Calculated properties

HSE06 ΔSCF on r²SCAN+rVV10 geometries gives an O atom (bonded to H and C; donating an H bond to O) of intact adsorbed acetic acid on hydroxylated (001) surface of monoclinic HfO2 with 7.6 bridging OH groups per nm² (at a coverage of 0.95/nm²) (remark: its lab check passed, but had no case like this; at best metastable, as a reacted form is lower) an O 1s binding energy (referenced to the vacuum level of the adsorbate-free surface, calibrated to one measured line) of 538.99 eV and an E_B(O 1s) − E_B(substrate O 1s) of 3.68 eV.
r²SCAN ΔSCF on r²SCAN+rVV10 geometries gives a surface O atom (bonded to H and Si, and to Al of the adsorbate; donating an H bond to O; 0.9 Å below the adsorbate-free surface's top heavy atom) beside the adsorbed product of the step O-H* + AlMe2(OiPr) → O-AlMe(OiPr)* + CH4 on amorphous SiO2 with 4.1 OH groups/nm² (at a coverage of 0.69/nm²) (remark: its lab check passed, but had no case like this; one small patch, and a learned potential made the glass; the surface is metastable, as it has a lower form; the product may have lower forms) an O 1s binding energy (referenced to the vacuum level of the adsorbate-free surface, calibrated to one measured line) of 539.75 eV, an E_B(O 1s) − E_B(substrate O 1s) of 1.54 eV, an initial-state contribution to the O 1s core-level shift relative to the substrate peak of 1.24 eV and a final-state contribution to the O 1s core-level shift relative to the substrate peak of 0.30 eV.
HSE06 ΔSCF on r²SCAN+rVV10 geometries predicts that a surface O atom (bonded to H and Zn, and to Sn of the adsorbate; accepting an H bond from O, donating an H bond to O; 0.7 Å above the adsorbate-free surface's top heavy atom) beside the adsorbed product of the step O-Sn(iPr)(NMe2)2* + H2O → O-Sn(iPr)(NMe2)(OH)* + HNMe2 (earlier: Sn(iPr)(NMe2)3 binds at O-H and loses NMe2 as HNMe2) on hydroxylated w-ZnO(0001) with a bridging OH coverage of 5.6 nm⁻² (at a coverage of 0.92/nm²) (remark: its lab check passed, but had no case like this; the slab has an unscreened polarization field; the slab's own field lowers the top's lines by roughly 0.2 eV against the substrate's; the product may have lower forms) has an O 1s binding energy (referenced to the vacuum level of the adsorbate-free surface, calibrated to one measured line) of 534.08 eV and an E_B(O 1s) − E_B(substrate O 1s) of 0.97 eV.